Simulation summary

Compound	Space group	System	Method	Formation energy with Fermi level at valence band top (charge +1) [eV]	Formation energy with Fermi level at valence band top (charge 0) [eV]	Formation energy with Fermi level at valence band top (charge -1) [eV]	Formation energy with Fermi level at valence band top (charge -2) [eV]	Formation energy with Fermi level at valence band top (charge -3) [eV]
diamond cubic Si	Fd-3m	H on Si's site, in the growth that favours it most	r2SCAN with HSE06 band edges	3.50	3.89	4.82	6.11	7.87